First-principles data

formula  space group  system  method  result
orthorhombic Pb4SSe2Te  Pmm2, #25  under an applied pressure of 1.5 GPa  DFT (PBEsol)  longest center-to-vertex distance in the Pb coordination polyhedron 3.190 Å; relative volume change -2.977 %
Ca3PbF8  Cmmm  -3% biaxial strain in the (001) plane  DFT (PBE)  longest center-to-vertex distance in the Pb coordination polyhedron 2.519 Å; relative change in the (001) interplanar spacing 3.159 %